(0001)-oriented LaF3 surface, reaction La* + 3 F* + 2 NH3(g) → La vacancy + LaF3(NH3)2(g) at a top La atom (originally bonded to 9 F), 1.33 nm² cell; ωB97M-V//r²SCAN+rVV10 (remark: not checked against measurements); overall reaction energy per atom removed 4.68 eV
(100)-oriented HfF4 surface, reaction Hf* + 4 F* + 2 CH3SH(g) → Hf vacancy + HfF2(SCH3)2(g) + 2 HF(g) at a top Hf atom (originally bonded to 6 F), 1.52 nm² cell; RPBE//r²SCAN+rVV10 (remark: r2SCAN+rVV10 missed its lab check on which materials etch); overall reaction energy per atom removed 2.79 eV
ScF3(100) at its fivefold site, reaction Sc* + 3 F* + 2 HNMe2(g) → Sc vacancy + ScF(NMe2)2(g) + 2 HF(g) at a top Sc atom (originally bonded to 5 F), 1.62 nm² cell; RPBE//r²SCAN+rVV10 (remark: r2SCAN+rVV10 missed its lab check on which materials etch; the vacancy's form may be peculiar to r2SCAN+rVV10); overall reaction energy per atom removed 7.29 eV
fluorinated (-111)-oriented slab of monoclinic ZrO2 with 18.0 × 10¹⁴ fluorine atoms per cm², reaction Zr* + 4 F* + H2(g) → Zr vacancy + ZrHF3(g) + HF(g) at a top Zr atom (originally bonded to already come out onto the surface, 6.4 Å from its site, and has 6 F), in a rebuilt form of the surface, 1.33 nm² cell; rev-vdW-DF2//r²SCAN+rVV10 (remark: r2SCAN+rVV10 missed its lab check on which materials etch; the surface has many rebuilt forms, and lower ones may exist; the surface is metastable, as it has a lower form); overall reaction energy per atom removed 4.21 eV
β-ZrF4(100) with one added ZrF4 unit, reaction Zr* + 4 F* + Hacac(g) → ZrF3(acac)(g) + HF(g) at the added Zr atom (originally bonded to 6 F), 1.54 nm² cell; rev-vdW-DF2//r²SCAN+rVV10 (remark: r2SCAN+rVV10 missed its lab check on which materials etch); overall reaction energy per atom removed 1.22 eV
amorphous AlF3 (a-AlF3), reaction Al* + 3 F* + 3 HNMe2(g) → Al vacancy + Al(NMe2)3(g) + 3 HF(g) at a top Al atom (originally bonded to 5 F), 1.39 nm² cell; r²SCAN+rVV10 (remark: this method missed its lab check on which materials etch; one site of one small amorphous model); overall reaction energy per atom removed 7.57 eV
SnF4(001), reaction Sn* + 4 F* + HCOOH(g) → Sn vacancy + SnF3(HCOO)(g) + HF(g) at a top Sn atom (originally bonded to 6 F), 1.65 nm² cell; RPBE//r²SCAN+rVV10 (remark: r2SCAN+rVV10 missed its lab check on which materials etch); overall reaction energy per atom removed 1.44 eV
(10-10)-oriented LaCl3 surface, reaction La* + 3 Cl* + THF(g) → La vacancy + LaCl3(THF)(g) at a top La atom (originally bonded to 8 Cl), 1.96 nm² cell; RPBE//r²SCAN+rVV10 (remark: not checked against measurements); overall reaction energy per atom removed 1.34 eV
ZnF2(110), reaction Zn* + 2 F* + 2 pyridine(g) → Zn vacancy + ZnF2(py)2(g) (py = pyridine) at a top Zn atom (originally bonded to 5 F), 1.65 nm² cell; r²SCAN+rVV10 (remark: not checked against measurements); overall reaction energy per atom removed 1.84 eV
(10-14)-oriented NiCl2 surface, reaction Ni* + 2 Cl* + HBr(g) → Ni vacancy + NiClBr(g) + HCl(g) at a top Ni atom (originally bonded to 5 Cl), 1.44 nm² cell; RPBE//r²SCAN+rVV10 (remark: r2SCAN+rVV10 missed its lab check on which materials etch); overall reaction energy per atom removed 1.22 eV
(100)-oriented HfF4 surface, reaction Hf* + 4 F* + 3 Si(CH3)3(OCH3)(g) → Hf vacancy + HfF(OCH3)3(g) + 3 SiF(CH3)3(g) at a top Hf atom (originally bonded to 6 F), 1.52 nm² cell; r²SCAN+rVV10 (remark: this method missed its lab check on which materials etch); overall reaction energy per atom removed 3.32 eV
(10-14)-oriented MgCl2 surface, reaction Mg* + 2 Cl* + H2O(g) → Mg vacancy + MgCl(OH)(g) + HCl(g) at a top Mg atom (originally bonded to 5 Cl), 1.56 nm² cell; ωB97M-V//r²SCAN+rVV10 (remark: r2SCAN+rVV10 missed its lab check on which materials etch); overall reaction energy per atom removed 4.23 eV
(01-12)-oriented InF3 surface, reaction In* + 3 F* + 3 SiI4(g) → In vacancy + InI3(g) + 3 SiFI3(g) at a top In atom (originally bonded to 6 F), 1.17 nm² cell; RPBE//r²SCAN+rVV10 (remark: r2SCAN+rVV10 missed its lab check on which materials etch); overall reaction energy per atom removed -0.79 eV
(0001) surface of fluorinated α-Al2O3, 10.2 F atoms/nm², reaction Al* + 3 F* + Sn(acac)2(g) → Al vacancy + AlF2(acac)(g) + SnF(acac)(g) at a top Al atom (originally bonded to 3 F and 3 O), in a rebuilt form of the surface, 1.37 nm² cell; RPBE//r²SCAN+rVV10 (remark: r2SCAN+rVV10 missed its lab check on which materials etch; the starting site has a lower form; the surface has many rebuilt forms, and lower ones may exist); overall reaction energy per atom removed 1.39 eV
HfO2(-111) (monoclinic, chlorinated surface, 9.2 Cl/nm²), reaction Hf* + 4 Cl* + 4 HBr(g) → Hf vacancy + HfBr4(g) + 4 HCl(g) at a top Hf atom (originally bonded to 4 O and 3 Cl), 1.31 nm² cell; ωB97M-V//r²SCAN+rVV10 (remark: r2SCAN+rVV10 missed its lab check on which materials etch; includes the strain of a crowded layer; may include a rearrangement of the surface); overall reaction energy per atom removed 1.78 eV
fluorinated (-111)-oriented slab of monoclinic HfO2 with 18.3 × 10¹⁴ fluorine atoms per cm², reaction Hf* + 4 F* + 4 Sn(acac)2(g) → Hf vacancy + Hf(acac)4(g) + 4 SnF(acac)(g) at a top Hf atom (originally bonded to already come out onto the surface, 6.3 Å from its site, and has 6 F), in a rebuilt form of the surface, 1.31 nm² cell; rev-vdW-DF2//r²SCAN+rVV10 (remark: r2SCAN+rVV10 missed its lab check on which materials etch; the surface has many rebuilt forms, and lower ones may exist; the surface is metastable, as it has a lower form); overall reaction energy per atom removed 1.55 eV
fluorinated β-Ga2O3(010), with 11.6 F per nm², reaction Ga* + 3 F* + NMe3(g) → Ga vacancy + GaF3(NMe3)(g) at a top Ga atom (originally bonded to 3 F and 2 O), 1.37 nm² cell; ωB97M-V//r²SCAN+rVV10 (remark: not checked against measurements; the surface is metastable, as it has a lower form); overall reaction energy per atom removed 2.94 eV
LiF(100), reaction Li* + F* + 2 NH3(g) → Li vacancy + LiF(NH3)2(g) at a top Li atom (originally bonded to 5 F), 1.18 nm² cell; ωB97M-V//r²SCAN+rVV10 (remark: not checked against measurements); overall reaction energy per atom removed 2.46 eV
fluorine-terminated rutile SnO2(110) at 9.3 F nm⁻², reaction Sn* + 4 F* + 3 SiCl4(g) → Sn vacancy + SnFCl3(g) + 3 SiFCl3(g) at a top Sn atom (originally bonded to 5 O and 1 F), 1.29 nm² cell; r²SCAN+rVV10 (remark: this method missed its lab check on which materials etch; sensitive to the slab's thickness); overall reaction energy per atom removed 3.19 eV
amorphous AlOF (a-AlOF), reaction Al* + 3 F* + 2 pyridine(g) → Al vacancy + AlF3(py)2(g) (py = pyridine) at a top Al atom (originally bonded to 4 F and 2 O), in a rebuilt form of the surface, 1.39 nm² cell; r²SCAN+rVV10 (remark: not checked against measurements; one site of one small amorphous model); overall reaction energy per atom removed 2.68 eV
bulk crystalline NiO (Fm-3m), etch reaction NiO(s) + 2 Hacnac(g) → Ni(acnac)2(g) + H2O(g) (acnac = 4-iminopent-2-en-2-olate); RPBE//r²SCAN+rVV10 (remark: only r2SCAN+rVV10 has a lab check's verdict); overall reaction energy per atom removed -0.96 eV
(110)-oriented MgF2 surface, reaction Mg* + 2 F* + 2 Ga(NMe2)3(g) → Mg vacancy + Mg(NMe2)2(g) + 2 GaF(NMe2)2(g) at a top Mg atom (originally bonded to 5 F), 1.58 nm² cell; r²SCAN+rVV10 (remark: this method missed its lab check on which materials etch); overall reaction energy per atom removed 7.65 eV
bare bixbyite In2O3(111), reaction In* + 3 HCl(g) + NH3(g) → In vacancy holding 3 H + InCl3(NH3)(g) at a top In atom (originally bonded to 5 O), 1.78 nm² cell; RPBE//r²SCAN+rVV10 (remark: not checked against measurements; the last uptake includes an O atom's return to its site); overall reaction energy per atom removed -2.50 eV
bulk crystalline CoCl2 (R-3m), etch reaction CoCl2(s) + 2 CH4(g) → Co(CH3)2(g) + 2 HCl(g); HSE06-D3(BJ)//r²SCAN+rVV10 (remark: only r2SCAN+rVV10 has a lab check's verdict); overall reaction energy per atom removed 6.35 eV
bulk crystalline YF3 (Pnma), etch reaction YF3(s) + 2 C2H6(g) → YF(C2H5)2(g) + 2 HF(g); RPBE//r²SCAN+rVV10 (remark: only r2SCAN+rVV10 has a lab check's verdict); overall reaction energy per atom removed 8.07 eV
bulk crystalline ZnO (P63mc), etch reaction ZnO(s) + 2 Hacac(g) → Zn(acac)2(g) + H2O(g); ωB97M-V//r²SCAN+rVV10 (remark: only r2SCAN+rVV10 has a lab check's verdict); overall reaction energy per atom removed 0.22 eV
CaF2(111), reaction Ca* + 2 F* + HCl(g) → Ca vacancy + CaFCl(g) + HF(g) at a top Ca atom (originally bonded to 7 F), 1.52 nm² cell; HSE06-D3(BJ)//r²SCAN+rVV10 (remark: r2SCAN+rVV10 missed its lab check on which materials etch); overall reaction energy per atom removed 6.13 eV
crystalline Rh (Fm-3m), etch reaction Rh(s) + Hacac(g) → Rh(acac)(g) + 0.5 H2(g); rev-vdW-DF2//r²SCAN+rVV10 (remark: only r2SCAN+rVV10 has a lab check's verdict; another spin state is close in energy); overall reaction energy per atom removed 4.06 eV
unpassivated MgO(100) surface, reaction Mg* + 2 HCl(g) + 2 NH3(g) → Mg vacancy holding 2 H + MgCl2(NH3)2(g) at a top Mg atom (originally bonded to 5 O), 1.41 nm² cell; rev-vdW-DF2//r²SCAN+rVV10 (remark: not checked against measurements); overall reaction energy per atom removed -1.18 eV
sixfold-coordinated site on GaF3(01-12), reaction Ga* + 3 F* + Hhfac(g) → Ga vacancy + GaF2(hfac)(g) + HF(g) at a top Ga atom (originally bonded to 6 F), 2.01 nm² cell; rev-vdW-DF2//r²SCAN+rVV10 (remark: r2SCAN+rVV10 missed its lab check on which materials etch); overall reaction energy per atom removed 2.94 eV
adsorbate-free rutile-type TiO2(110), reaction Ti* + 4 CH3OH(g) → Ti vacancy holding 4 H + Ti(OCH3)4(g) at a top Ti atom (originally bonded to 5 O), 1.15 nm² cell; HSE06-D3(BJ)//r²SCAN+rVV10 (remark: r2SCAN+rVV10 missed its lab check on which materials etch; sensitive to the slab's thickness); overall reaction energy per atom removed -0.62 eV